First-principles data

- monoclinic HfO2 (P21/c), Lu on Hf's site next to W on Hf's site, in its lowest form at each charge: r2SCAN (remark: the supercell may bias an open shell's anisotropy; not checked against measurements) linear strain dependence of the formation energy under in-plane biaxial tension on (001), defect charge -1, Fermi level pinned at the valence band edge -74 meV/%, dE^f/dε under [100] uniaxial tension, charge state -1, EF = EV -63 meV/%
- monoclinic ZrO2 (P21/c), Al on Zr's site next to N on O's site, in its lowest form at each charge: r2SCAN (remark: the supercell may bias an open shell's anisotropy; not checked against measurements) linear strain dependence of the formation energy under in-plane biaxial tension on (001), defect charge +3, Fermi level pinned at the valence band edge -44 meV/%, dE^f/dε under [100] uniaxial tension, charge state +3, EF = EV 27 meV/%
- monoclinic Ga₂O₃, zinc–germanium complex (Zn_Ga–Ge_Ga), lowest-energy structure taken separately for each charge: HSE06 (remark: the supercell may bias an open shell's anisotropy; not checked against measurements) linear strain dependence of the formation energy under in-plane biaxial tension on (001), defect charge +1, Fermi level pinned at the valence band edge -93 meV/%, dE^f/dε under [100] uniaxial tension, charge state +1, EF = EV -48 meV/%
- corundum (Al₂O₃), gallium–chlorine complex (Ga_Al–Cl_O), lowest-energy structure taken separately for each charge: DD-r2SCAN (remark: the supercell may bias an open shell's anisotropy; not checked against measurements) linear strain dependence of the formation energy under in-plane biaxial tension on (001), defect charge +2, Fermi level pinned at the valence band edge -273 meV/%, dE_f/dε for uniaxial stress ∥ [100] (ε > 0 in tension, q = +2, EF = E_VBM, min. over orientations) -122 meV/%, upper limit over orientations of the formation energy vs. tensile strain slope, uniaxial stress along [100], charge +2, Fermi energy at the valence band edge -64 meV/%
- ordered Hf₀.₅Zr₀.₅O₂ (Pc), magnesium–carbon complex (Mg_Hf–C_O), ordered phase of the alloy, minimum-energy defect configuration at each q: HSE06 (remark: the supercell may bias an open shell's anisotropy; not checked against measurements) linear strain dependence of the formation energy under in-plane biaxial tension on (001), defect charge -1, Fermi level pinned at the valence band edge -8 meV/%, dE^f/dε under [100] uniaxial tension, charge state -1, EF = EV 62 meV/%
- cubic ZrN, substitutional platinum on the zirconium site: r2SCAN (remark: not checked against measurements) minimum dE_f/dε over defect orientations for biaxial tensile strain in the (001) plane -155 meV/%, upper bound over defect orientations of the formation energy change per unit tensile biaxial strain in the (001) plane -115 meV/%, strain derivative of the defect formation energy for uniaxial stress along [100] (tensile strain positive), minimum over defect orientations -64 meV/%, dE_f/dε for uniaxial stress ∥ [100] (ε > 0 in tension, max. over orientations) -31 meV/%
- α-quartz GeO₂ (P3₁21), aluminum–aluminum complex (Al_Ge–Al_Ge), lowest-energy structure taken separately for each charge: HSE06 (remark: the supercell may bias an open shell's anisotropy; not checked against measurements) linear strain dependence of the formation energy under in-plane biaxial tension on (001), defect charge -1, Fermi level pinned at the valence band edge -57 meV/%, dE_f/dε for uniaxial stress ∥ [100] (ε > 0 in tension, q = -1, EF = E_VBM, min. over orientations) -29 meV/%, upper limit over orientations of the formation energy vs. tensile strain slope, uniaxial stress along [100], charge -1, Fermi energy at the valence band edge -16 meV/%
- bixbyite Y₂O₃, zirconium–calcium complex (Zr_Y–Ca_Y), lowest-energy structure taken separately for each charge: HSEsol (remark: the supercell may bias an open shell's anisotropy; not checked against measurements) minimum dE_f/dε over defect orientations for biaxial tensile strain in the (001) plane, q = -1, EF at the VBM 11 meV/%, max. slope of formation energy vs. (001) biaxial tensile strain across orientational variants of the defect, q = -1, EF = VBM 39 meV/%, dE_f/dε for uniaxial stress ∥ [110] (ε > 0 in tension, q = -1, EF = E_VBM, min. over orientations) -13 meV/%, upper limit over orientations of the formation energy vs. tensile strain slope, uniaxial stress along [110], charge -1, Fermi energy at the valence band edge 31 meV/%
- cubic magnesium oxide (MgO) (Fm-3m), nitrogen–lithium complex (N_O–Li_Mg), lowest-energy structure taken separately for each charge: HSE06 (remark: the supercell may bias an open shell's anisotropy; not checked against measurements) minimum dE_f/dε over defect orientations for biaxial tensile strain in the (001) plane, q = +3, EF at the VBM -236 meV/%, max. slope of formation energy vs. (001) biaxial tensile strain across orientational variants of the defect, q = +3, EF = VBM -212 meV/%, dE_f/dε for uniaxial stress ∥ [110] (ε > 0 in tension, q = +3, EF = E_VBM, min. over orientations) -181 meV/%, upper limit over orientations of the formation energy vs. tensile strain slope, uniaxial stress along [110], charge +3, Fermi energy at the valence band edge -44 meV/%
- low quartz (SiO₂), nitrogen–boron complex (N_O–B_Si), lowest-energy structure taken separately for each charge: DD-r2SCAN (remark: the spin is unsure; the supercell may bias an open shell's anisotropy; not checked against measurements) formation energy sensitivity to equibiaxial tensile strain in the (001) plane for the defect with charge 0, ∂E_form/∂ε 24 meV/%, dE_f/dε for uniaxial stress ∥ [100] (ε > 0 in tension, q = 0, min. over orientations) -3 meV/%, dE_f/dε for uniaxial stress ∥ [100] (ε > 0 in tension, q = 0, max. over orientations) 31 meV/%
- bixbyite In₂O₃ (Ia-3), vacancy–gallium complex (V_In–Ga_In), lowest-energy structure taken separately for each charge: HSE06 (remark: the supercell may bias an open shell's anisotropy; not checked against measurements) (dE_f/dε_∥)_min over orientations, (001) biaxial strain, tension positive, q = 0 44 meV/%, upper bound over defect orientations of the formation energy change per unit tensile biaxial strain in the (001) plane, defect charge 0 69 meV/%, dE_f/dε for uniaxial stress ∥ [110] (ε > 0 in tension, q = 0, min. over orientations) -25 meV/%, dE_f/dε for uniaxial stress ∥ [110] (ε > 0 in tension, q = 0, max. over orientations) 69 meV/%
- tetragonal HfSiO₄ (I4₁/amd), yttrium–yttrium complex (Y_Hf–Y_Hf), lowest-energy structure taken separately for each charge: HSE06 (remark: the supercell may bias an open shell's anisotropy; not checked against measurements) formation energy sensitivity to equibiaxial tensile strain in the (001) plane for the defect with charge 0, ∂E_form/∂ε -384 meV/%, dE_f/dε for uniaxial stress ∥ [100] (ε > 0 in tension, q = 0, min. over orientations) -231 meV/%, dE_f/dε for uniaxial stress ∥ [100] (ε > 0 in tension, q = 0, max. over orientations) -134 meV/%